Calculated properties

cubic HfPdAl (F-43m) / DFT (r2SCAN) (remark: without LO-TO splitting) / highest-frequency Γ mode without LO–TO splitting: 242 cm-1